Fe4Ni3Pt [I4/mmm] / MACE-MPA-0 (machine-learned potential) / shear modulus (Hill average) 80.23 GPa / Young's modulus (Hill average) 210.6 GPa / highest zone-centre vibration of the computed cell 278.1 cm⁻¹ / energy of mixing from FePt and FeNi in the P4/mmm structure 6.389 meV/atom / Poisson's ratio (Hill average) 0.313 / longitudinal speed of sound in a polycrystal 5.383 km/s
YGaSe2 [R-3m] / PBEsol / shear modulus (Hill average) 29.66 GPa / Young's modulus (Hill average) 72.50 GPa / elastic constant C11 80.68 GPa / elastic constant C12 19.22 GPa / elastic constant C13 28.64 GPa / elastic constant C33 77.02 GPa
Y3MnAl3Si2 [P-62m] / PET-OMat-S (machine-learned potential) (remark: not the ground state) / shear modulus (Hill average) 64.52 GPa / Young's modulus (Hill average) 151.4 GPa / elastic constant C11 147.4 GPa / elastic constant C12 30.63 GPa / elastic constant C13 50.58 GPa / elastic constant C33 137.8 GPa
RuIr4 [R-3m] / PET-OMAD-S (machine-learned potential) / shear modulus (Hill average) 255.8 GPa / Young's modulus (Hill average) 624.7 GPa / elastic constant C11 736.2 GPa / elastic constant C12 204.2 GPa / elastic constant C13 183.9 GPa / elastic constant C33 745.5 GPa
Hf4Zr2TiN7 [R3m] / PET-OMat-S (machine-learned potential) / shear modulus (Hill average) 142.3 GPa / Young's modulus (Hill average) 357.5 GPa / elastic constant C11 425.0 GPa / elastic constant C12 146.4 GPa / elastic constant C13 165.2 GPa / elastic constant C33 395.2 GPa
ZrAuAl [F-43m] / MACE-MPA-0 (machine-learned potential) / shear modulus (Hill average) 46.41 GPa / Young's modulus (Hill average) 121.4 GPa / elastic constant C11 161.0 GPa / elastic constant C12 77.27 GPa / elastic constant C44 49.72 GPa / Poisson's ratio (Hill average) 0.308
La2SeSO2 [Cmc2_1] / SevenNet-l3i5 (machine-learned potential) / shear modulus (Hill average) 33.58 GPa / Young's modulus (Hill average) 88.48 GPa / highest zone-centre vibration of the computed cell 460.8 cm⁻¹ / energy of mixing from LaSO and LaSeO in the Cmce structure 5.367 meV/atom / Poisson's ratio (Hill average) 0.317 / longitudinal speed of sound in a polycrystal 4.679 km/s
Ca2Pt2Sn [Immm] / PET-MAD-S 1.6 (machine-learned potential) / shear modulus (Hill average) 36.23 GPa / Young's modulus (Hill average) 93.99 GPa / Poisson's ratio (Hill average) 0.297 / longitudinal speed of sound in a polycrystal 3.816 km/s / transverse speed of sound in a polycrystal 2.050 km/s / elastic Debye temperature 240.7 K
Ga3B2NP4 [R3m] / MACE-MPA-0 (machine-learned potential) / shear modulus (Hill average) 42.78 GPa / Young's modulus (Hill average) 109.5 GPa / elastic constant C11 131.8 GPa / elastic constant C12 41.93 GPa / elastic constant C13 56.84 GPa / elastic constant C33 187.2 GPa
VSnS4 [P2_1/c] / PET-OMat-S (machine-learned potential) / shear modulus (Hill average) 37.94 GPa / Young's modulus (Hill average) 93.57 GPa / Poisson's ratio (Hill average) 0.233 / longitudinal speed of sound in a polycrystal 5.109 km/s / transverse speed of sound in a polycrystal 3.014 km/s / elastic Debye temperature 367.9 K
BaAg2VSe3S [P1] / SevenNet-l3i5 (machine-learned potential) (remark: doubtful: it relaxed to a cell whose proportions differ from the given one's by over 8%) / shear modulus (Hill average) 10.88 GPa / Young's modulus (Hill average) 28.49 GPa / highest zone-centre vibration of the computed cell 399.2 cm⁻¹ / energy of mixing from BaAg2VS4 and BaAg2VSe4 in the I222 structure -7.524 meV/atom / Poisson's ratio (Hill average) 0.309 / longitudinal speed of sound in a polycrystal 2.779 km/s
ordered BaMgSi0.5Ge0.5 [Pmc2_1] / PBEsol / shear modulus (Hill average) 24.73 GPa / Young's modulus (Hill average) 60.91 GPa / highest zone-centre vibration of the computed cell 249.5 cm⁻¹ / energy of mixing from BaMgSi and BaMgGe in the Pnma structure 0.21 meV/atom / Poisson's ratio (Hill average) 0.232 / longitudinal speed of sound in a polycrystal 4.052 km/s